According to r2SCAN meta-GGA, the (001) AgGe2As3 surface (Cc) (terminated by 3 As over AgGe2) has an E_vac − E_F of 5.37 eV.